DFT results

WC run on L12 Fe3Ga (space group Pm-3m) finished: density of states within about 0.2 eV of the Fermi level = 0.491 states/eV per atom, mean Fermi velocity = 2.781 10⁵ m/s, spin polarisation near the Fermi level = -23.20 %, largest spin moment on one atom = 2.340 μB; vs experimental value: Fe3Ga (Fm-3m): ordered moment = 2.18 μB (for Fe, 298 K, site D)
rVV10 run on V2MoSe4Te2 (space group P3m1) finished: formation energy = -0.46 eV/atom
LDA run on HfPtS3Te (space group P3m1) (remark: doubtful: the gap is so narrow that the bands may be inverted) finished: hole mass (harmonic mean over directions) = 1.502 m_e
PBEsol run on SrRh2SiGe (space group Fmm2), Fmm2 ordering finished: density of states within about 0.4 eV of the Fermi level = 0.351 states/eV per atom, energy relative to the I4mm order = -0.414 meV/atom